Calculated properties

| compound | space group | method | result | observed |
|---|---|---|---|---|
| SnSr$_{3}$Li$_{4}$SiN$_{6}$ | Cm | PBEsol | bulk modulus 83 GPa | - |
| CaBaPBr | R3m | PBEsol | formation energy -1.62 eV per atom | - |
| orthorhombic vanadium(V) oxide | Pmmn | PBE0 | theoretical band gap 4.18 eV | band gap = 2.1 eV |
| MgScTa intermetallic | I4mm | HSEsol | density of states within about 0.2 eV of the Fermi level 0.350 states/eV per atom; mean Fermi velocity 3.226 10⁵ m/s | - |